## K2CoF4 (space group C2/m)
r²SCAN+U and HSE06 results
electronic permittivity: 2.07
ionic permittivity: 4.64
refractive index: 1.44
birefringence: 0.010
reflectance below the gap: 0.033
electronic polarisability: 6.78 Å³ per formula unit

## KDyS2 (space group R-3m, #166), temperature: 600 K
r²SCAN+rVV10 results
cubic forces at classical thermal displacements percent of harmonic: 28
four phonon percent of heat carrying phonons scattering: 13
tunnelling percent of conductivity: 4

## Ir2NbAl (space group P4/mmm)
PBEsol+SOC results
superconducting temperature at other mu star (0.10): 1.5 K
superconducting temperature at other mu star (0.16): 0.36 K

## PtIn6Ga2O8 (space group Fm-3m, #225)
r²SCAN results
rms displacement along one axis at 298 K (Pt): 0.058 Å
rms displacement along one axis at 298 K (In): 0.075 Å
rms displacement along one axis at 298 K (Ga): 0.068 Å
rms displacement along one axis at 298 K (O): 0.078 Å